## calcium at the Σ5 (210)[001] symmetric tilt grain boundary in bcc molybdenum, solute at its minimum-energy site, area per solute 0.89 nm²
r²SCAN results
r_min(Ca–Mo) measured from the solute: 2.90 Å
Bader charge on the Ca solute atom: 1.19 e
Voronoi atomic volume of segregated Ca: 20.0 Å³